With r²SCAN, we obtain for Ca3Cu2O5 in Immm a ⟨μ_spin(Cu)⟩ including induced moments of 0.58 Bohr magnetons.

Calculations on double perovskite Sr2CaIrO6 with r²SCAN yield a ⟨μ_spin(Ir)⟩ including induced moments of 2.86 Bohr magnetons.

Calculations on tetragonal Rb2KNiF6 in I4/mmm with r²SCAN+U yield a ⟨μ_spin(Ni)⟩ including induced moments of 1 Bohr magnetons.

Calculations on monoclinic Na2OsBr6 in P21/c with r²SCAN+rVV10 yield a ⟨μ_spin(Os)⟩ including induced moments of 2 Bohr magnetons.

With r²SCAN+U, we obtain for monoclinic Sr2EuI6 in C2/m a ⟨μ_spin(Eu)⟩ including induced moments of 6.96 Bohr magnetons.

With r²SCAN+U, we obtain for orthorhombic Li5VO(PO4)2 in Ibam a ⟨μ_spin(V)⟩ including induced moments of 2 Bohr magnetons.

Calculations on Rb3Mn4F12 in Im-3m with r²SCAN yield a ⟨μ_spin(Mn)⟩ including induced moments of 4.74 Bohr magnetons.

Calculations on orthorhombic HoFeC2 in Amm2 with r²SCAN (remark: With all its spins parallel, the crystal lies 12 meV per spin above this order in r2SCAN, which is far less than in the model. So its spins don't follow the model, and none of these values can be relied on) yield a ⟨μ_spin(Fe)⟩ including induced moments of 1.68 Bohr magnetons.

With r²SCAN, we obtain for orthorhombic SrMnOS in Cmc21 a ⟨μ_spin(Mn)⟩ including induced moments of 5 Bohr magnetons.

Calculations on trigonal SrVTeO6 in P-31c with r²SCAN yield a ⟨μ_spin(V)⟩ including induced moments of 1 Bohr magnetons.

With r²SCAN, we obtain for tetragonal SrPd2O4 in I41/a a ⟨μ_spin(Pd)⟩ including induced moments of 0.99 Bohr magnetons.

Calculations on cubic Sr2NiTeO6 in Fm-3m with r²SCAN yield a ⟨μ_spin(Ni)⟩ including induced moments of 1.95 Bohr magnetons.

Calculations on monoclinic Sr2TiIrO6 in C2/m with r²SCAN yield a ⟨μ_spin(Ir)⟩ including induced moments of 0.99 Bohr magnetons.

With r²SCAN, we obtain for cubic Sr2FeTaO6 in Fm-3m a ⟨μ_spin(Fe)⟩ including induced moments of 4.95 Bohr magnetons.

Calculations on tetragonal Ti2RhPd in P4/mmm with r²SCAN yield a ⟨μ_spin(Ti)⟩ including induced moments of 0.60 Bohr magnetons.

Calculations on tetragonal CoNiZn2 in P4/mmm with r²SCAN yield a ⟨μ_spin(Co)⟩ including induced moments of 0.96 Bohr magnetons.

Calculations on monoclinic NiFeS4 in P21/c with r²SCAN yield a ⟨μ_spin(Ni)⟩ including induced moments of 1.79 Bohr magnetons.

Calculations on A15 V3Au in Pm-3n with r²SCAN yield a ⟨μ_spin(V)⟩ including induced moments of 1.49 Bohr magnetons.

Calculations on orthorhombic Sr2NiPdO5 in Cmc21 with r²SCAN+U yield a ⟨μ_spin(Ni)⟩ including induced moments of 2 Bohr magnetons.

Calculations on orthorhombic AgCrGeSe3 in Cmcm with r²SCAN yield a ⟨μ_spin(Cr)⟩ including induced moments of 3 Bohr magnetons.

With r²SCAN, we obtain for orthorhombic NbCoPd in Cmcm a ⟨μ_spin(Co)⟩ including induced moments of 1.05 Bohr magnetons.

Calculations on hexagonal Ti6MnBi2 in P-62m with r²SCAN yield a ⟨μ_spin(Mn)⟩ including induced moments of 2.28 Bohr magnetons.

Calculations on rhombohedral CsNiAsO4 in R-3 with r²SCAN+U yield a ⟨μ_spin(Ni)⟩ including induced moments of 2 Bohr magnetons.

Calculations on orthorhombic VIrP in Pnma with r²SCAN (remark: With all its spins parallel, the crystal lies 108 meV per spin above this order in r2SCAN, which is far less than in the model. So its spins don't follow the model, and none of these values can be relied on) yield a ⟨μ_spin(V)⟩ including induced moments of 1.86 Bohr magnetons.

With r²SCAN, we obtain for hexagonal BaAuGe in P63/mmc a ⟨μ_spin(Ge)⟩ including induced moments of 0.15 Bohr magnetons.

With r²SCAN, we obtain for rhombohedral AgMoBr6 in R-3 a ⟨μ_spin(Mo)⟩ including induced moments of 1 Bohr magnetons.

With r²SCAN+U+rVV10, we obtain for monoclinic CsKCoI4 in P21/m a ⟨μ_spin(Co)⟩ including induced moments of 3 Bohr magnetons.

With r²SCAN+U, we obtain for monoclinic Na2WF7 in C2/c a ⟨μ_spin(W)⟩ including induced moments of 1 Bohr magnetons.

With r²SCAN, we obtain for trigonal SrCaRu2O8 in P-3m1 a ⟨μ_spin(Ru)⟩ including induced moments of 2 Bohr magnetons.

Calculations on monoclinic CoHF3 in P21/c with r²SCAN+U+rVV10 yield a ⟨μ_spin(Co)⟩ including induced moments of 3 Bohr magnetons.

Calculations on trigonal CaBiRhO6 in P-31c with r²SCAN yield a ⟨μ_spin(Rh)⟩ including induced moments of 1.97 Bohr magnetons.

Calculations on rhombohedral V2AuN in R-3m with r²SCAN (remark: With all its spins parallel, the crystal lies 21 meV per spin above this order in r2SCAN, which is far less than in the model. So its spins don't follow the model, and none of these values can be relied on) yield a ⟨μ_spin(V)⟩ including induced moments of 0.88 Bohr magnetons.